First-principles data

r2SCAN+D3(BJ) gives 1T-TaS$_2$ (+1.2% uniaxial strain along [11-20]) an average transverse strain of -0.248 %.
r²SCAN predicts that Sc$_4$In$_3$N$_7$ (R3m) (-3% uniaxial strain along [0001]) has an average transverse strain of 0.625 %.
r²SCAN predicts that corundum-type V2O3 (R-3c) (+2.4% uniaxial strain along [0001]) has an average transverse strain of -0.843 %.
r²SCAN gives Ga$_4$N$_3$As (P3m1) (+3% uniaxial strain along [1-100]) an average transverse strain of -0.740 %.
r²SCAN predicts that KLaS$_2$ (R$\bar{3}$m) (+3% uniaxial strain along [1-100]) has an average transverse strain of -0.781 %.
r²SCAN predicts that 9R-BaRuO$_3$ (R$\bar{3}$m) (-2.4% uniaxial strain along [11-20]) has an average transverse strain of 0.700 %.
r2SCAN+D3(BJ) gives SnSTe (P6$_3$mc) (+2% uniaxial strain along [1-100]) an average transverse strain of -0.689 %.
r²SCAN predicts that La$_6$InAgZn$_4$ (I4/mmm) (-1.2% uniaxial strain along [001]) has an average transverse strain of 0.473 %.
r²SCAN gives NaLaVO$_4$ (P4/nmm) (-0.75% uniaxial strain along [001]) (remark: not the ground state) an average transverse strain of 0.272 %.
r²SCAN gives InAl$_2$BN$_4$ (P$\bar{4}$2m) (+2.4% uniaxial strain along [001]) an average transverse strain of -0.720 %.
r²SCAN gives SnGeSi$_4$ (P3m1) (+1.6% uniaxial strain along [0001]) an average transverse strain of -0.268 %.
r²SCAN predicts that SrSbBiO$_6$ (P312) (-3% uniaxial strain along [11-20]) has an average transverse strain of 1.157 %.
r²SCAN predicts that TiSi2C3 (I-4m2) (+0.75% uniaxial strain along [001]) has an average transverse strain of -0.214 %.
r²SCAN predicts that chalcopyrite-type CuPN$_2$ (+0.75% uniaxial strain along [110]) has an average transverse strain of -0.195 %.
r²SCAN predicts that Cu$_3$AlS$_4$ (I$\bar{4}$2m) (+2.25% uniaxial strain along [001]) has an average transverse strain of -0.930 %.
HSE06 predicts that MgCd$_3$SeTe$_3$ (P3m1) (+1.5% uniaxial strain along [11-20]) has an average transverse strain of -0.505 %.
r²SCAN predicts that NbGa$_3$ (I4/mmm) (+1.6% uniaxial strain along [001]) has an average transverse strain of -0.226 %.
r²SCAN gives NiSn (P6$_3$/mmc) (-0.75% uniaxial strain along [0001]) an average transverse strain of 0.244 %.
HSE06 gives chalcopyrite CuGaTe$_2$ (+0.75% uniaxial strain along [001]) an average transverse strain of -0.263 %.
HSE06 gives SrBeSbH (P3m1) (+3% uniaxial strain along [0001]) an average transverse strain of -0.419 %.
r²SCAN predicts that InAl2N3 (I-4m2) (-3% uniaxial strain along [110]) has an average transverse strain of 1.121 %.
r²SCAN predicts that InGa4AlSb6 (P3m1) (-4.5% uniaxial strain along [11-20]) has an average transverse strain of 1.139 %.
HSE06+D3 predicts that Bi$_4$As$_2$Se$_3$ (P$\bar{3}$m1) (-3% uniaxial strain along [1-100]) has an average transverse strain of 0.935 %.
HSE06 predicts that Zn$_4$S$_3$Te (R3m) (-4.5% uniaxial strain along [0001]) has an average transverse strain of 1.156 %.
r2SCAN+D3(BJ) gives Hf$_2$SnS$_2$Se$_4$ (P3m1) (+1% uniaxial strain along [11-20]) an average transverse strain of -0.210 %.
r²SCAN predicts that Zr$_2$PdAl$_3$ (R$\bar{3}$m) (-1.5% uniaxial strain along [1-100]) has an average transverse strain of 0.335 %.
r²SCAN predicts that BeZnS$_2$ (P$\bar{4}$m2) (+1.5% uniaxial strain along [001]) has an average transverse strain of -0.499 %.
r²SCAN gives monoclinic AlNbO4 (C2/m) (+1.5% uniaxial strain along [010]) an average transverse strain of -0.380 %.
r2SCAN+D3(BJ) gives HfSnSe$_2$Te$_2$ (P$\bar{3}$m1) (-1.2% uniaxial strain along [0001]) an average transverse strain of 0.129 %.
r²SCAN predicts that Sc$_2$GeTe (P6$_3$/mmc) (+3.6% uniaxial strain along [11-20]) has an average transverse strain of -0.917 %.
r²SCAN predicts that Rh$_2$In$_3$ (P$\bar{3}$m1) (-2.4% uniaxial strain along [0001]) has an average transverse strain of 0.690 %.
r²SCAN gives Mg$_3$ZnO$_4$ (P$\bar{6}$m2) (+2% uniaxial strain along [11-20]) an average transverse strain of -0.789 %.